DFT results

otherwise uncovered (10-10) surface of GaN, reaction CH3* + H* → CH2* + H2(g) (elimination from an adsorbed fragment; the group's H leaves with the other site's H) at two bonded surface atoms (Ga-CH3 and N-H), 1.32 nm² supercell by rev-vdW-DF2//r2SCAN+rVV10 (remark: not checked against measurements) => reaction energy (to the separated products, at the best site found) 2.42 eV
Ba-doped antipolar orthorhombic Pbca ZrO2 with 3.12% Ba on the cation sites and 1.56% charge-compensating O vacancies on the O sites, ε_xx = ε_yy = -1% referred to the polar phase's (001) plane, this phase's own lowest-energy orientation, one SQS realization, Zr31BaO63 by HSE06 on r2SCAN+rVV10 geometries (remark: not checked against measurements) => computed band gap (counting any defect levels) 5.35 eV
gaseous ScCl3(C2H4), name: trichloro(ethylene)scandium by ωB97M-V//ωB97X-D3(BJ) => Cl 3p share of the orbital emptied by vertical ionization 100 %, root-mean-square radius of the orbital emptied by vertical ionization 2.5 Å
am-InGaZnO4, O atom (bonded to 1 In, 1 Ga and 1 Zn; 2.93 Å from the defect) at an O vacancy holding one H (charge +1; as H on metal; the missing O was bonded to 1 In, 1 Ga and 1 Zn; nearest metals Zn at 1.9 Å, Ga at 2.0 Å, In at 2.2 Å, Ga at 2.6 Å and Ga at 2.9 Å) by HSE06 on r2SCAN geometries (remark: such values missed their lab check; a learned potential made the glass; the sign means little, as η is near 1) => quadrupole coupling C_Q of ¹⁷O 5.48 MHz
Ru(0001), with a quarter layer of O in hcp hollows (2×2), surface Ru atom (bonded to O and 9 Ru, and to C of the adsorbate; 1.1 Å below the adsorbate-free surface's top heavy atom; one of 2 alike) beside intact adsorbed CH2, coverage 0.99 per nm² by r2SCAN on r2SCAN+rVV10 geometries => Bader charge of Ru (ground state) 0.34 e, Bader charge of Ru (with the core hole, counting its charge) 0.00 e
amorphous SiO2 with 4.1×10¹⁴ OH/cm², reaction O-H* + ZrCp(NMe2)3 → O-Zr(NMe2)3* + CpH (ZrCp(NMe2)3 = (cyclopentadienyl)tris(dimethylamido)zirconium), surface cell area 1.45 nm² by rev-vdW-DF2//r2SCAN+rVV10 (remark: not checked against measurements; includes a surface proton's move; one patch of a glass that a learned potential made; the slab has a lower form) => reaction energy (from the separated reactants to the adsorbed products) -0.94 eV, reaction energy (from the separated reactants to the separated products) -0.63 eV, desorption energy of the gaseous product 0.30 eV
tetragonal (P42/nmc) Hf0.5Zr0.5O2, clamped to the polar phase's (111) plane at -1% biaxial strain, in its own lowest orientation, one quasi-random Hf16Zr16O64 cell by r2SCAN+rVV10 => density 8.371 g/cm³, effective polar phonon frequency 164 cm-1
gaseous FeCp(SiH3)(CO), name: carbonyl(cyclopentadienyl)(silyl)iron by binary-encounter-Bethe (BEB) theory on Hartree-Fock orbitals with an ωB97M-V threshold (remark: not checked against measurements; Hartree-Fock's electronic state may differ from DFT's) => peak total electron-impact ionization cross section 19.7 Å², electron energy at the peak of the ionization cross section 80 eV
baddeleyite-type hafnium oxide, Hf-site Au (AuHf), minimum-energy configuration at every charge state by hybrid DFT (HSE06) (remark: not checked against measurements) => change in formation energy at a hydrostatic volume change of -1.5% (charge -1, Fermi level at the valence band top) 88 meV, change in formation energy at a hydrostatic volume change of +1.5% (charge -1, Fermi level at the valence band top) -97 meV, change in formation energy at -2% biaxial strain in the (001) plane (charge -1, Fermi level at the valence band top) 373 meV, change in formation energy at +2% biaxial strain in the (001) plane (charge -1, Fermi level at the valence band top) -295 meV, change in formation energy at -1% strain under uniaxial stress along [100] (charge -1, Fermi level at the valence band top) 26 meV, change in formation energy at +1% strain under uniaxial stress along [100] (charge -1, Fermi level at the valence band top) -38 meV
Σ37 (743)[-111] symmetric tilt grain boundary in bcc Mo by DFT-PBEsol (remark: the same calculation in r2SCAN missed its lab check; may depend on the cell's size) => grain boundary energy 1.549 J/m²
otherwise Cl-terminated Si(001)-(2×1), reaction C2H2(g) → C2H2* (addition to dangling bonds; one C atom bonds to each site) at the two atoms of one dimer (bare Ge and bare Ge), 2.36 nm² supercell by rev-vdW-DF2//r2SCAN+rVV10 (remark: r2SCAN+rVV10 missed its lab check on barriers) => activation barrier (from the adsorbed state) 0.23 eV, transition-state energy (relative to the separated reactants) -0.44 eV, reverse barrier 1.49 eV
gas-phase reaction Mo(CO)5(NCMe) → Mo(CO)5 + MeCN, NCMe: acetonitrile by CCSD(T)//PBE0-D3(BJ) => bond dissociation enthalpy at 298 K 125.9 kJ/mol
the gas-phase oxidative addition IrCp(CO) + CH4 → IrH(CH3)Cp(CO) by r2SCAN-D4 on a saddle from the learned potential OrbMol-v2 (remark: not checked against measurements; DFT didn't confirm this saddle; strong spin-orbit coupling is left out) => transition-state electronic energy relative to the separated reactants (singlet path, step 2 of 2) -56.4 kJ/mol
the gas-phase dissociation Rh(iPr-amd) → Rh + iPr-amd, iPr-amd: N,N'-diisopropylacetamidinato by B2GP-PLYP-D3(BJ)//ωB97X-D3(BJ) (remark: not checked against measurements; a ground state's spin is unsure; an atom's spin-orbit lowering may be too small) => bond dissociation energy at 0 K 3.15 eV
4H-silicon carbide (space group P63mc, No. 186), Al–vacancy complex (AlSi–VC), 4H polytype, charge 0, spin 1/2, on the hexagonal site of C and the quasi-cubic site of Si, about Cs symmetry, nucleus: Si with 3 C at 1.87 to 1.88 Å, with the most spin by PBEsol on HSE06 geometries (remark: the isotropic part lacks core polarization) => isotropic ²⁹Si hyperfine coupling a -281 MHz, axial ²⁹Si hyperfine coupling b (A∥ = a + 2b) -42.6 MHz
rhodium (space group Fm-3m, No. 225), Re–vacancy pair moving on the Rh sublattice, path: the lowest for long-range travel by DFT-PBEsol (remark: a rival form or path lies close; a doubtful electronic state; this method missed its lab check) => migration barrier at a hydrostatic volume change of -1.5% 2.802 eV, migration barrier at a hydrostatic volume change of +1.5% 2.663 eV, migration barrier at -2% biaxial strain in the (111) plane in the most favourable orientation 2.785 eV, migration barrier at +2% biaxial strain in the (111) plane in the most favourable orientation 2.535 eV, migration barrier at -1% strain under uniaxial stress along [100] in the most favourable orientation 2.689 eV, migration barrier at +1% strain under uniaxial stress along [100] in the most favourable orientation 2.608 eV
Si(CH3)3(OC(CH3)(CHC(CH3)(O))) adsorbed on Ni(111) by rev-vdW-DF2 (remark: this method missed its lab check) => adsorption energy (negative if bound) -1.93 eV, formation energy (against CH4(g), H2O(g), SiH4(g) and H2(g)) 3.77 eV
oxygen interstitial defect in amorphous In-Ga-Zn oxide of metal composition In:Ga:Zn = 1:2:1 by HSE06 (relaxed in HSE06) (remark: a learned potential made the glass; not checked against measurements, and a related check on crystals missed) => standard deviation over sites of the transition level (0/-2) 0.22 eV, standard deviation over sites of the transition level (0/-1) 0.35 eV, standard deviation over sites of the transition level (-1/-2) 0.27 eV, standard deviation over sites of the transition level above valence band (0/-2) 0.27 eV, standard deviation over sites of the transition level above valence band (0/-1) 0.38 eV, standard deviation over sites of the transition level above valence band (-1/-2) 0.33 eV
H/Si(110) (1 H on each first-layer Si), reaction aniline → NHPh* + H* (by N-H scission, opening one of the surface's Si-Si bonds), 1.25 nm² periodic slab, gas held at 10 Pa by transition-state theory on optB88-vdW//r2SCAN+rVV10 (remark: r2SCAN+rVV10 missed its lab check on sticking probabilities; the product can fall back, so it assumes a further step that takes 1 s) => log10 of the net rate per site in s⁻¹, ignoring competing reactions (150 °C) -11.6, log10 of the net rate per site in s⁻¹, ignoring competing reactions (250 °C) -10.6, log10 of the net rate per site in s⁻¹, ignoring competing reactions (350 °C) -11.0, log10 of the net rate per site in s⁻¹, ignoring competing reactions (450 °C) -11.3
free-standing α-Al2O3(11-20) slab (corundum, R-3c) with 6 cation layers, Miller indices referred to a 4.8 × 4.8 × 13.0 Å cell, 5 H2O adsorbed per 36 Å² surface cell on each side by r2SCAN+rVV10 (remark: not checked against measurements; some molecules are loosely bound and turn easily; sensitive to the arrangement of H; the k-mesh can miss a band edge) => ionisation energy (mean of both faces) 7.10 eV, electron affinity (mean of both faces) 1.05 eV, computed band gap (counting any surface states) 6.05 eV
gaseous Ru(C6H6)(cod), name: (benzene)(1,5-cyclooctadiene)ruthenium by PBE0-D3(BJ)//ωB97X-D3(BJ) (remark: not checked against measurements) => vertical ionization energy 6.67 eV, adiabatic ionization energy 6.11 eV
an adlayer of atomic Ir on Ir(211), 1.09 nm² cell by rev-vdW-DF2 => work function (16.4 per nm²) 5.54 eV, mean Bader charge per adsorbate (16.4 per nm²) -0.04 e, work function (18.3 per nm²) 5.57 eV, mean Bader charge per adsorbate (18.3 per nm²) -0.03 e
wurtzite AlN with Dy on 25% of the cation sites, stress-free, one quasi-random Al36Dy12N48 cell, single domain by DFT (r2SCAN) (remark: not checked against measurements) => elastic constant C11 286 GPa, elastic constant C12 130 GPa, elastic constant C13 117 GPa, elastic constant C33 268 GPa, elastic constant C44 86 GPa
amorphous In-Zn oxide (In:Zn = 1:1), O atom (neighbours Zn at 1.96 Å (which has 4 O), In at 2.12 Å (5 O), In at 2.13 Å (5 O), In at 2.23 Å (5 O); 3.53 Å from the defect) at an O vacancy (charge +2; the missing O was bonded to 4 In; nearest metals In at 1.8 Å, In at 2.3 Å, In at 2.7 Å, In at 2.7 Å and In at 3.4 Å) by LAK with a full core hole on r2SCAN geometries (remark: such values missed their lab check; a learned potential made the glass; the structure isn't a minimum in HSE06; includes a lasting rearrangement of the glass) => shift of the onset of the O K-edge absorption (relative to the same atom without the defect) 0.16 eV, shift of the centroid of the O K-edge absorption (relative to the same atom without the defect) 0.24 eV